* H6IrZn (No. 148): DFT (r2SCAN) volume 8 Å³ per atom